Q: What does DFT-PBEsol give for rhenium at a substitutional site (Re_Ge) in germanium (charge state -1) (remark: the host's gap nearly or wholly closes in this functional)?
A: The Re self-force constant (same in all directions) is 20.9 eV/Å².

Task: estimate the DFT (r2SCAN) result for a rhenium-for-aluminum substitution (Re_Al) in aluminium nitride (neutral charge state).
Answer: Re self-force constant along the softest principal axis 13.0 eV/Å², intermediate principal value of the onsite force-constant tensor Φii of the rhenium atom 36.9 eV/Å² and on-site force constant of Re along the stiffest direction 36.9 eV/Å²

Q: What does DFT-PBEsol give for a rhenium-for-germanium substitution (Re_Ge) in zinc blende Ge0.5Si0.5 (ordered approximant, net defect charge -1 e)?
A: The Re self-force constant (same in all directions) is 22.2 eV/Å².